First-principles data

According to hybrid DFT (HSE06), HgZnS₂ (#115) (remark: doubtful: it includes the strain energy of another functional's geometry) has a ZnS–HgS mixing energy (F4̄3m endmembers as reference) of 16.90 meV/atom.
At the LAK level, Hg₃ZnS₄ (#215) (remark: doubtful: it includes the strain energy of another functional's geometry) shows a ZnS–HgS mixing energy (F4̄3m endmembers as reference) of 13.34 meV/atom.